Calculated properties

A (110) film of Ir2CoZn (about 8 Å thick, with Ni for the outermost Co) was studied in DFT-r2SCAN, where its DOS near E_F (about ±0.2 eV) equals 0.795 states/eV per atom, its spin polarisation near the Fermi level equals -17.73 % and its largest single-site spin moment (m_max) equals 1.920 μB.